Simulation summary

Q: What does r2SCAN meta-GGA give for the point defect Ir_Ge in germanium (neutral, 1 unpaired electron)?
A: The on-site force constant of Ir (softest direction) is 16.8 eV/Å², the on-site force constant of Ir (intermediate direction) is 16.8 eV/Å² and the on-site force constant of Ir (stiffest direction) is 18.4 eV/Å².